First-principles data

| Compound | Space group | Case | Method | Result |
|---|---|---|---|---|
| Mn3Fe4 | C2/m | - | DFT (PBEsol) | cell parameter a 16.12 Å; lattice parameter b 3.914 Å; cell parameter along the c axis 2.386 Å; mass per unit volume 8.617 g/cm3; mean nearest-neighbour distance 2.386 Å; interaxial angle β in the conventional cell 96.25 deg |
| TaPd₂ | Immm | (0 1 0) face, 9.6 Å thick | DFT (PBEsol) | mean density of states in a window of roughly ±0.2 eV centred on E_F 0.795 states/eV per atom |
| scheelite-type lutetium(III) phosphate | - | (0 0 1) face, 11.0 Å thick | hybrid DFT (HSE06) | ionization potential 8.44 eV |
| barium zinc oxide | Pnma | (1 0 0) face, 6.0 Å thick | hybrid DFT (HSE06) | calculated bandgap 2.64 eV |